DFT results

At the PBEsol level, K1 O6 Ti1 Zr2 in #38 shows a magnetization M of 0.10 Bohr magnetons per atom.
At the PBE level, Co6B2Sn5 in P-62m shows a magnetization M of 0.00 Bohr magnetons per atom.
According to LDA, ScZrVMn in Pmmm (+6.75% shear strain between [100] and [010]) (remark: not the ground state) has a magnetization M of 0.79 Bohr magnetons per atom.
At the PBEsol level, VGa3 in Pm-3n (at 15 GPa) (remark: not the ground state; doubtful) shows a magnetization M of 0.10 Bohr magnetons per atom.
According to PBEsol, Mn1 O4 Ru1 in #47 (under biaxial strain of -3% in the (001) plane) has a magnetization M of 0.02 Bohr magnetons per atom.
According to PBE, Bi1 Fe2 La1 O6 in #146 ((0001) biaxial strain, ε_∥ = +2%, ε_⊥ = 0) has a magnetization M of 0.00 Bohr magnetons per atom.
According to PBEsol, CeAuSn in P63mc (-1% uniaxial strain along [0001]) has a magnetization M of 0.33 Bohr magnetons per atom.
According to LDA, Mo2 Nb1 Re1 S8 in #156 (under biaxial strain of -3% in the (0001) plane) has a magnetization M of 0.00 Bohr magnetons per atom.
At the PBEsol level, Ca1 O2 Ru1 Se1 in #123 (under 15 GPa pressure) (remark: doubtful) shows a magnetization M of 0.00 Bohr magnetons per atom.
According to PBE, EuRu2GaAs in I4mm (+0.75% biaxial strain in the (001) plane) has a magnetization M of 1.37 Bohr magnetons per atom.
At the r2SCAN level, As1 Li1 Mn2 O6 in #35 shows a magnetization M of 0.60 Bohr magnetons per atom.
At the r2SCAN level, TiTaO4 in I41md shows a magnetization M of 0.17 Bohr magnetons per atom.
At the HSE06 level, monoclinic Fe3Se4 in C2/m (spins alternating (010) planes) shows a magnetization M of 0.00 Bohr magnetons per atom. Experimentally, Fe3Se4 (ordered NiAs type, C2/m) has a saturation moment per atom of 0.0986 μB.
According to PW91, Mo3Fe3Al2 in R-3m (on the lattice of Mo3Fe3Ga2) has a magnetization M of 0.22 Bohr magnetons per atom.
At the PBEsol level, Fe2 Ni2 O1 in #65 (ε = +1.5% along [001], all other strain components zero) shows a magnetization M of 1.50 Bohr magnetons per atom.
According to PBE, Mn4 Na1 O8 in #166 has a magnetization M of 0.85 Bohr magnetons per atom.